First-principles data

TM gives a neutral In vacancy (V_In) (next to 1 P and 3 Sb) in InGaPSb (Cm) (36 atoms per supercell, pure elements as reference) (remark: doubtful: it includes the strain energy of another functional's geometry) an energy of formation of 1.83 eV.
SevenNet-l3i5 (machine-learned potential) predicts that a neutral O vacancy (V_O) (site 5 of 10) in triclinic hilgardite (Ca2H2B5O10Cl) (P1) (40 atoms per supercell, pure elements as reference) has an energy of formation of 6.08 eV.
DFT (PBEsol) gives a neutral La vacancy (V_La) (next to 1 Ag, 4 Al and 9 La) in La4AgAl (P4/mmm) (24 atoms per supercell, pure elements as reference) an energy of formation of 0.84 eV.
DFT (PBEsol) predicts that a neutral S vacancy (V_S) (3-fold site) in Rh3S8 (R-3) (Rh-rich environment, 33 atoms per supercell) has an energy of formation of 1.01 eV.
hybrid DFT (HSE06) gives a neutral Sc vacancy (V_Sc) (site 3 of 5) in MgSc14Hf (P4/mmm) (32 atoms per supercell, pure elements as reference) (remark: doubtful: it includes the strain energy of another functional's geometry) an energy of formation of 1.82 eV.
DFT (PBEsol) predicts that the neutral Al self-interstitial (Al_i) in AlF3 (aluminium trifluoride) (Pm-3m) (Al-rich environment, 64 atoms per supercell) has an energy of formation of 6.50 eV.
optB88-vdW gives a neutral Fe vacancy in Ti2FeIr (P4/mmm) (32-atom cell, from the pure elements) (remark: doubtful: it includes the strain energy of another functional's geometry) an energy of formation of 1.07 eV.
DFT (r2SCAN) predicts that a neutral In-on-Bi antisite in CuIn2Bi2 (C2/c) (30-atom cell, from the pure elements) has an energy of formation of -0.20 eV.
PET-OMat-S+D3(BJ) (machine-learned potential) predicts that a neutral As vacancy (V_As) (site 2 of 2) in In5As3S3 (Pm) (33 atoms per supercell, pure elements as reference) has an energy of formation of 1.90 eV.
DFT (PBEsol) predicts that the neutral Ge self-interstitial (Ge_i) in Na2BeGeAs2 (P3m1) (54 atoms per supercell, pure elements as reference) has an energy of formation of 2.15 eV.
DFT (PBEsol) predicts that neutral Al on the Pt site (Al_Pt) (next to 2 Al, 1 Ge, 4 Pt and 4 Sc) in Sc2Pt4AlGe (Amm2) (24 atoms per supercell, pure elements as reference) has an energy of formation of 0.98 eV.
DFT (PBEsol) predicts that a neutral Sc vacancy (V_Sc) in ScNiAl (P31m) (27 atoms per supercell, pure elements as reference) has an energy of formation of 3.28 eV.